Simulation summary

[r²SCAN+rVV10] amorphous Al2O3 with 7.2 OH per nm², surface O atom (bonded to 3 Al, and to Mg of the adsorbate; 2.6 Å below the adsorbate-free surface's top heavy atom; one of 2 alike) beside adsorbed MgCp2 (with a ligand detached from its metal), coverage 0.90 per nm² (remark: one small patch, and a learned potential made the glass; the surface is metastable, as it has a lower form; partly dissociated, with a bond stretched by over 18%; a bond of the surface opens): min. O-Al bond distance = 1.78 Å, maximum O–Al bond length = 2.02 Å, O–Mg bond length to the adsorbate = 2.27 Å